Simulation summary

DD-r2SCANH with spin-orbit coupling gives GaSiO3 [P-31m, no. 162] a difference between the lowest direct and fundamental band gaps (E_dir − Eg) in DD-r2SCANH of 0.00 eV.
r2SCAN predicts that the (0001) TcIr3 surface [P6_3/mmc, no. 194] has a workfunction of 5.42 eV.
r2SCAN predicts that HgZn2Te3 [Cc, no. 9] has a cell volume per atom of 30.6 Å^3/atom.
r2SCAN gives Na2Te4O9 [P-1, no. 2] a formation energy per atom of -1.30 eV atom⁻¹.
G₀W₀@r2SCAN predicts that AgZn2InTe4 [I-42m] (start: r²SCAN) has a minimum direct gap from r²SCAN-based G₀W₀ of 1.64 eV and a lowest direct bandgap relative to the fundamental bandgap (one-shot GW from r2SCAN) of 0.00 eV.
r2SCAN gives ZnGa2GeN4 [I-42m, no. 121] a bulk modulus K of 193 GPa.
r2SCANh gives MgSn2O5 [Cmcm] a static dielectric constant of 9.1.
r2SCAN gives Tc2MnSi [Fm-3m, no. 225] a volumetric mass density of 8.96 g/cc, an E_hull (compound itself excluded from the hull) of -100 meV/atom, an atomization energy per atom of 5.53 eV atom⁻¹ and a DOS(EF) of 0.47 per eV per atom.
r2SCAN predicts that antiperovskite Mn3IrN [Pm-3m, no. 221] has a volumetric mass density of 10.15 g/cc, an E_hull (compound itself excluded from the hull) of 2 meV/atom, an atomization energy per atom of 4.83 eV atom⁻¹ and a DOS(EF) of 0.31 per eV per atom.
r2SCAN with the gap of HSE06, with independent particles predicts that Ba4HfTi3O12 [I4mm, no. 107] has a max. principal optical refractive index extrapolated to zero photon energy of 2.19 and a single-oscillator energy E0 of 7.8 eV.
r2SCAN+U gives SrFeTeO6 [C2, no. 5] a cell volume per atom of 13.7 Å^3/atom.
a model fitted to full electron-phonon transport (PBEsol, on bands fitted to HSE06's) predicts that Cd2SeS [P3m1] has an optimal orientation-averaged n-type S²σ from a model fitted to full e-ph matrix elements of 4.7 μW/(cm K²).
PBEsol gives FeCoSn2 [P2/m, no. 10] a net magnetic moment μ of 0.00 μB per atom.
r2SCAN+U gives Li2MnV(PO4)2F2 [P-1, no. 2] a formation energy per atom of -2.65 eV atom⁻¹.
PBEsol gives HoFeC2 [Amm2, no. 38] (remark: 4f moments left out) a net magnetic moment μ of 0.21 μB per atom.
r2SCANh predicts that InAl2P3 [Imm2] has a cell volume per atom of 22.0 Å^3/atom.